Computed values

DFT-r2SCAN gives Cs4SiBr3 (space group P-42m) a mass density of 3.47 g/cm³, an E_compound − E_competing phases of 43 meV/atom and an E_coh per atom of 2.94 eV atom⁻¹.

DFT-r2SCAN gives TaNiB(010) (space group Cmcm) (no spin) a work function of 5.06 eV.